Simulation summary

ωB97M(2)//PBE0-D3(BJ) gives the gas-phase reaction ZrCpCl3 → ZrCpCl2 + Cl (remark: not checked against measurements) a BDE_298 of 459.0 kJ/mol. transition-state theory on optB88-vdW//r2SCAN+rVV10 gives tetrakis(dimethylamido)titanium adsorbed on a full inhibitor layer of butanethiol (bound by BuSH + OH* → C4H9S* + H2O; 2.7 per nm²) on a-TiO2 (4.1 OH/nm²) (1.46 nm² slab cell, gas phase at 10 Pa) (remark: not checked against measurements; one patch of a glass that a learned potential made; with estimated vibrations) a log10 of the fractional coverage of physisorbed or chemisorbed intact molecules in equilibrium with the gas at 250 °C, not counting reactions of -5.6.